| Crystal | Symmetry | System | Theory | Remark | Result |
|---|---|---|---|---|---|
| trigonal AlInB2N4 | P3m1, #156 | 1/1 SL | MACE-MPA-0 (machine-learned potential) | - | mean atomic volume 9.4 Å³ per atom |
| trigonal Rb2Au6P2IBr | P3m1, #156 | 1/1 SL | SevenNet-l3i5 (machine-learned potential) | - | mean atomic volume 33.2 Å³ per atom |
| rhombohedral WTeO6 | R32, #155 | 2/2 SL | DFT (PBEsol) | - | directionally averaged hole effective mass (harmonic mean) 4.277 m₀; G_H 98.31 GPa; E_Hill 205.8 GPa; Poisson's ratio from the Hill-averaged bulk and shear moduli 0.047; isotropic aggregate V_P 5.477 km/s; speed of sound (shear waves, polycrystal) 3.776 km/s |
| In2AlGaSb2As2 | Pc | 2 + 2 superlattice | DFT (PBEsol) | - | mean nearest-neighbour (NN) distance of gallium for a coordination number of 4 2.596 angstrom; mean nearest-neighbour (NN) distance of aluminum for a coordination number of 4 2.612 angstrom |
| SbNbC2 | - | sheet, two layers, turned 180°, Sb over Sb | PBE+D3(BJ) | - | interlayer binding energy E_b of the two sheets 0.484 J/m² |
| WSe2 | - | two-dimensional (2D) nanosheet, double layer, 180° relative rotation, Se facing a hollow of the other layer | DFT-LDA | - | EA 3.87 eV |
| Zr2MoWGe4Si4 | Pmc21 | 2 + 2 superlattice | DFT (r2SCAN) | - | mean nearest-neighbour (NN) distance of molybdenum for a coordination number of 10 2.757 angstrom |
| hexagonal WMoCo6 | P-6m2, #187 | - | EAM (force field) | - | mean atomic volume 12.2 Å³ per atom |
| monoclinic HfTiC2 | C2/m, #12 | - | DFT (PBE) | - | mean atomic volume 11.4 Å³ per atom |
| rhombohedral TlGaSeTe | R3m, #160 | - | PBE+D3(BJ) | - | mean atomic volume 30.0 Å³ per atom |
| WSeTe | - | two-dimensional (2D) nanosheet, double layer, 180° relative rotation, Te facing a hollow of the other layer | HSE06@PBE | doubtful | ionisation energy 5.43 eV |
| InGaSSe | - | two-dimensional (2D) nanosheet, parallel-stacked bilayer, Se on top of S | PBEsol+D3 | - | interlayer binding energy E_b of the two sheets 0.189 J/m² |